Calculated properties

[r2SCAN meta-GGA] Sc₂CAs (space group P6₃/mmc): plasma frequency = 5.07 eV, rms electron group velocity at EF = 8.22 ×10⁵ m/s, product of electrical resistivity ρ and carrier mean free path λ = 16.2 ×10⁻¹⁶ Ω m², minimum plasma frequency = 0.64 eV, maximum plasma frequency = 6.20 eV, figure of merit ρλ along the optimal transport axis = 10.9 ×10⁻¹⁶ Ω m²
[r2SCAN+rVV10] C₂₀H₁₂N₂O₂ (space group P-1): Bader volume averaged over C sites = 9.6 Å³, Bader volume averaged over H sites = 5.9 Å³, Bader volume averaged over O sites = 16.6 Å³, Bader volume averaged over N sites = 12.7 Å³
[r2SCAN meta-GGA] CuZn₄Al (space group Fmmm): reflectivity at 450 nm = 76 %, reflectivity at 550 nm = 77 %, reflectivity at 633 nm = 76 %, reflectivity at 650 nm = 75 %
[r2SCAN meta-GGA] RbBi(SeO₄)₂ (space group R-3): Bi quadrupolar coupling magnitude = 33.7 MHz, max. NQR freq. (Bi) = 5.62 MHz, electric field gradient Vzz at Se = -6.80 ×10²¹ V/m², Se quadrupolar asymmetry parameter ηQ = 0.00
[r2SCAN+U] Rb₂NpCl₄F₂ (space group C2/m): electron occupation of the 4p subshell per rubidium atom = 6.0, VBM-referenced center of mass of the occupied Rb 4p partial DOS = -9.06 eV, electron occupation of the 6d subshell per neptunium atom = 1.4, VBM-referenced center of mass of the occupied Np 6d partial DOS = -3.01 eV, electron occupation of the 5f subshell per neptunium atom = 3.7, VBM-referenced center of mass of the occupied Np 5f partial DOS = -0.78 eV
[r2SCAN meta-GGA] Zn₂MnSe₃ (space group Cc): largest sphere-integrated spin magnetic moment = 4.26 μ_B, energy difference E_non-AM − EAM between the most stable non-altermagnetic and altermagnetic orders = -1.8 meV per magnetic atom
[r2SCAN+U] Ba₃Sc₂PuO₉ (space group P-3m1): Bader volume averaged over Ba sites = 22.7 Å³, Bader volume averaged over Sc sites = 8.3 Å³, Bader volume averaged over Pu sites = 13.2 Å³, Bader volume averaged over O sites = 13.8 Å³
[r2SCAN+rVV10] Ca₂La₄Sb₃O₂ (space group I4/mmm): average Bader charge of Ca = 1.47 e, average Bader charge of La = 1.41 e, average Bader charge of Sb = -1.90 e, average Bader charge of O = -1.45 e
[r2SCAN meta-GGA] Y₃Pd₃Ga₈ (space group C2/m): ρλ along the worst axis = 37.4 ×10⁻¹⁶ Ω m²
[r2SCAN meta-GGA] YAgGa5 (space group P4/mmm): electron occupation of the 4p subshell per gallium atom = 2.0, DOS-weighted average of E − EF over occupied Ga 4p states = -3.59 eV
[r2SCAN meta-GGA] LuPtSi (space group Pnma): N(EF) = 0.35 per eV per atom
[r2SCAN meta-GGA] Hf₃Ti₂Zn (space group Cmmm): Zn quadrupolar coupling magnitude = 6.72 MHz, max. NQR freq. (Zn) = 1.83 MHz